crystal  symmetry  system  functional  remark  result
Ti2Ni3Cu3  R32  (10-10) surface, 5.9 Å film  HISS  -  density of states N(E) averaged over approximately E_F ± 0.2 eV 0.461 states/eV per atom
Ti3NbRu4  P4/mmm  (110) surface plane, 10.8 Å slab  PBEsol  -  density of states N(E) averaged over approximately E_F ± 0.2 eV 0.710 states/eV per atom
BaCaPt2Ga2  P-3m1  (11-20) surface plane, 4.4 Å slab  r2SCAN  doubtful  density of states N(E) averaged over approximately E_F ± 0.2 eV 0.250 states/eV per atom
BaCo2N2  I4/mcm  (101) surface plane, 10.0 Å slab  HSE06  -  density of states N(E) averaged over approximately E_F ± 0.2 eV 0.235 states/eV per atom
Hf2Ni  I4/mcm  (100) surface plane, 9.5 Å slab  PBEsol  -  density of states N(E) averaged over approximately E_F ± 0.2 eV 1.385 states/eV per atom
TaTcIrAl  F-43m  (110) surface plane, 6.5 Å slab  r²SCAN+SOC  -  density of states N(E) averaged over approximately E_F ± 0.2 eV 0.688 states/eV per atom
TiAgIn  C2/m  -  WC  -  density of states N(E) averaged over approximately E_F ± 0.2 eV 0.750 states/eV per atom; degree of spin polarisation around E_F -25.43 %; largest atomic spin magnetic moment 0.454 Bohr magnetons
MgPtCuIn  F-43m  -  HSE06  -  density of states N(E) averaged over approximately E_F ± 0.2 eV 0.246 states/eV per atom; average Fermi velocity 13.49 10⁵ m/s
Hf3Zn2  P4/mmm  (101) surface plane, 9.5 Å slab  HSE06  -  density of states N(E) averaged over approximately E_F ± 0.2 eV 0.600 states/eV per atom
V4W3Mn  P4/mmm  (110) surface plane, 6.4 Å slab  r2SCAN  -  density of states N(E) averaged over approximately E_F ± 0.2 eV 1.085 states/eV per atom
Sc5Co4Sn  P4/mmm  -  HSE06  -  density of states N(E) averaged over approximately E_F ± 0.2 eV 0.309 states/eV per atom
V5Al3  I4/mmm  (100) surface plane, 5.5 Å slab  HISS  -  density of states N(E) averaged over approximately E_F ± 0.2 eV 0.522 states/eV per atom